First-principles data

CaTi2In4 (space group I4/mmm, No. 139) | DFT-PBEsol | density of states within about 0.4 eV of the Fermi energy 0.837 states/eV per atom | Hill shear modulus 43.67 GPa | polycrystalline Young's modulus (Hill) 110.1 GPa | elastic constant C11 118.4 GPa | elastic constant C12 63.86 GPa | elastic constant C13 51.71 GPa
TiCoSi (space group P-62m), Hf substituting for Ti, 1 in 9 | r²SCAN+SOC (remark: doubtful: the average over energy may be far from the value at the Fermi level itself, and can even change the other way) | density of states within about 0.4 eV of the Fermi energy 0.623 states/eV per atom
L12 TiIr3 (space group Pm-3m, No. 221), substitutional scandium impurity at the titanium site (Sc_Ti), 1 out of 8 | DFT-HSE06 | density of states within about 0.4 eV of the Fermi energy 0.580 states/eV per atom
Fe4PtNi3 (space group P4/mmm), Zn substituting for Ni (site 1 of 3), 1 in 12 | DFT-PBEsol | density of states within about 0.4 eV of the Fermi energy 0.839 states/eV per atom | spin polarization P close to the Fermi level -26.49 % | net spin magnetisation per cell 50.46 μ_B | highest spin moment of any atom 2.680 μ_B
TaW2MoSe8 (space group P-6m2, No. 187) | rVV10 | density of states within about 0.4 eV of the Fermi energy 0.235 states/eV per atom
Hf7TiCo4Au4 (space group Cm) | DFT-r2SCAN | density of states within about 0.4 eV of the Fermi energy 0.605 states/eV per atom | enthalpy of mixing ΔH_mix from the P21/m end members Hf2CoAu and Ti2CoAu 7.531 meV/atom
La2Pd2Bi (space group P4/mbm, No. 127), neutral bismuth vacancy defect (Vac_Bi), supercell of 30 atoms | rSCAN | density of states within about 0.4 eV of the Fermi energy 0.581 states/eV per atom
Rh2InSi (space group P4/mmm, No. 123), neutral silicon-on-indium antisite defect (Si_In), supercell of 32 atoms | DFT-r2SCAN | density of states within about 0.4 eV of the Fermi energy 0.339 states/eV per atom
Hf3Zn3N (space group Fd-3m, No. 227), substitutional iron impurity at the zinc site (Fe_Zn) (6-fold site), 1 out of 12 | DFT-r2SCAN (remark: doubtful) | density of states within about 0.4 eV of the Fermi energy 0.541 states/eV per atom | highest spin moment of any atom 2.730 μ_B
WMo3 (space group Pm-3n), neutral Mo vacancy, 32-atom cell | HISS | density of states within about 0.4 eV of the Fermi energy 0.428 states/eV per atom
Ag3Au3Cu (space group Imm2, No. 44) | r²SCAN+SOC | density of states within about 0.4 eV of the Fermi energy 0.260 states/eV per atom
ScAg2Sb (space group P4/mmm) | DFT-r2SCAN | density of states within about 0.4 eV of the Fermi energy 0.280 states/eV per atom